- HfN4Nb3 [Imm2, #44]: GGA-PBE electronic DOS in a window of about ±0.2 eV centered on the Fermi energy 0.350 states/eV per atom
- AlCdInO4 [R3m, #160], (11-20) face, 6.7 Å thick film: GGA-PBE IP 6.05 eV
- HfS4Sn [Pc, #7]: HSE calculated VBM–CBM gap 0.99 eV
- Al4AsP3 [Cm, #8]: r²SCAN (remark: doubtful) me* 0.32 m_e